{"formula": "reaction of the TiO2 model cluster Ti(OH)3-OTi(OH)3 with two molecules of HF in water that breaks the Ti–O bond", "case": "3 extra explicit H2O, [preassociated etchant] = 1 M, via initial coordination of the entering group to the metal", "xc": "r2SCAN-D4/SMD//B3LYP-D4", "remark": "this method missed its lab check; the change with temperature is unreliable; the metal has fewer neighbors than in many solids, so may react far more easily than its film; the metal may hold too few waters; ωB97M-V's barriers on metals are below measured ones; forms with a further bridge, which can be much lower, were left out", "log10 of the Eyring rate constant per bond (s⁻¹) at 80 °C and 1 M preassociated etchant": 6.9}
{"formula": "aqueous Ge–Si cleavage reaction between OH⁻ and Ge(OSiH3)(SiH3)2-SiH3 (a molecular model of SiGe with a native oxide overlayer)", "case": "with 3 extra explicit water molecules and 1 M etchant, via an associative route", "xc": "ωB97M-V/C-PCM//B3LYP-D4", "remark": "this method missed its lab check; the change with temperature is unreliable; rough, as its top isn't a saddle; ωB97M-V's barriers for Ge and SiGe are far above those from measured etch rates", "per-bond log10 TST rate (rate in s⁻¹) for 1 M etchant at T = 80 °C": -2.8}
{"formula": "aqueous cleavage of the Si-O bond of Si(OH)2-O in the ring Si(OH)2O(Si(OH)2O) (a cluster model of strained SiO2) by water (helped by H3PO4)", "case": "with 3 extra explicit water molecules and 1 M etchant, via an associative route", "xc": "ωB97M-V/C-PCM//B3LYP-D4", "remark": "this method missed its lab check; the change with temperature is unreliable", "per-bond log10 TST rate (rate in s⁻¹) for 1 M etchant at T = 80 °C": 5.4, "per-bond log10 TST rate (rate in s⁻¹) for 1 M etchant at T = 160 °C": 4.5}
{"formula": "Si-Si scission by NH2O⁻(aq) (Si model cluster: SiH(SiH3)2-SiH3)", "case": "with 3 extra explicit water molecules and 1 M etchant, via an associative route", "xc": "LC-ωPBE-D3(BJ)/SMD//B3LYP-D4", "remark": "this method missed its lab check; the change with temperature is unreliable", "per-bond log10 TST rate (rate in s⁻¹) for 1 M etchant at T = 80 °C": -1.1}
{"formula": "the aqueous cleavage of the Ga-O bond of Ga(OH)F(H2O)-OGa(OH)2(H2O) (a cluster model of Ga2O3) by HCl", "case": "3 further explicit waters, etchant at 1 mol/L, its parts already together, a path on which the metal first binds the new group", "xc": "LC-ωPBE-D3(BJ)/SMD//B3LYP-D4", "remark": "this method missed its lab check; the change with temperature is unreliable; the metal has fewer neighbors than in many solids, so may react far more easily than its film; the metal may hold too few waters; ωB97M-V's barriers on metals are below measured ones; forms with a further bridge, which can be much lower, were left out", "log10 of the Eyring rate constant per bond (s⁻¹) at 80 °C and 1 M preassociated etchant": 6.1}
{"formula": "aqueous cleavage of the Al-O bond of [C2H8AlO8]⁺ (SMILES O=C1[O][Al+:1](<-[OH2])(<-[OH2])(<-[OH2])(<-[OH2:2])[O]C1=O, between its mapped atoms) by water", "case": "aqua ligand exchange, in pure water, 3 extra water molecules treated explicitly", "xc": "DLPNO-CCSD(T)/CBS//B3LYP-D4 plus ωB97M-V/SMD solvation", "remark": "this method missed its lab check; the change with temperature is unreliable; ωB97M-V's barriers on metals are below measured ones", "base-10 logarithm of the per-bond Eyring rate (s⁻¹) in neat water at 80 °C": 7.4, "base-10 logarithm of the per-bond Eyring rate (s⁻¹) in neat water at 160 °C": 6.9}
{"formula": "Ge wet-etch step modeled by Ge-Ge cleavage of the GeH(GeH3)(OH)-GeH3 cluster with F⁻(aq)", "case": "3 additional explicit water molecules, 1 M etchant, direct pathway without adduct formation", "xc": "LC-ωPBE-D3(BJ)/SMD//B3LYP-D4", "remark": "this method missed its lab check; the change with temperature is unreliable; ωB97M-V's barriers for Ge and SiGe are far above those from measured etch rates", "per-bond log10 TST rate (rate in s⁻¹) for 1 M etchant at T = 80 °C": -9.1}
{"formula": "Si–C bond cleavage in the SiC or SiCO cluster model Si(OH)3-CH2SiH3 by F⁻ in aqueous solution", "case": "with 2 extra explicit water molecules and 1 M etchant, via an associative route", "xc": "DLPNO-CCSD(T)/CBS//B3LYP-D4 plus ωB97M-V/SMD solvation", "remark": "this method missed its lab check; the change with temperature is unreliable", "per-bond log10 TST rate (rate in s⁻¹) for 1 M etchant at T = 80 °C": -5.6}
{"formula": "aqueous cleavage of the Si-O bond of Si(OH)2-O in the ring Si(OH)2O(Si(OH)2O) (a cluster model of strained SiO2) by H3PO4", "case": "with 3 extra explicit water molecules and 1 M etchant, via an associative route", "xc": "ωB97M-V/C-PCM//B3LYP-D4", "remark": "this method missed its lab check; the change with temperature is unreliable", "per-bond log10 TST rate (rate in s⁻¹) for 1 M etchant at T = 80 °C": 8.2, "per-bond log10 TST rate (rate in s⁻¹) for 1 M etchant at T = 160 °C": 6.9}
{"formula": "Si-O bond breaking by HCl(aq) in SiO2 modeled as a Si(OSiH3)F2-OSiH3 cluster", "case": "associative reaction path, 1 M etchant as a preformed complex, 3 added explicit waters", "xc": "PBE0-D3(BJ)/SMD//B3LYP-D4", "remark": "this method missed its lab check; the change with temperature is unreliable", "log10 of the Eyring rate constant per bond (s⁻¹) at 80 °C and 1 M preassociated etchant": -4.0}
{"formula": "aqueous cleavage of the Si-O bond of Si(C3H7)(OH)2-OSiH3 (a cluster model of a low-k film or a silane's monolayer) by acid hydrolysis with H3O⁺", "case": "with 3 extra explicit water molecules and 1 M etchant, via an associative route", "xc": "r2SCAN-D4/SMD//B3LYP-D4", "remark": "this method missed its lab check; the change with temperature is unreliable; probably too high, as the hydronium must stay beside the bond", "per-bond log10 TST rate (rate in s⁻¹) for 1 M etchant at T = 80 °C": -1.9, "per-bond log10 TST rate (rate in s⁻¹) for 1 M etchant at T = 160 °C": -1.0}
{"formula": "aqueous cleavage of the Si-O bond of Si(CH2NH2)(OH)2-OSiH3 (a cluster model of a low-k film or a silane's monolayer) by HF with H3O⁺", "case": "associative reaction path, 1 M etchant as a preformed complex, 3 added explicit waters", "xc": "PBE0-D3(BJ)/SMD//B3LYP-D4", "remark": "this method missed its lab check; the change with temperature is unreliable", "log10 of the Eyring rate constant per bond (s⁻¹) at 80 °C and 1 M preassociated etchant": 8.4}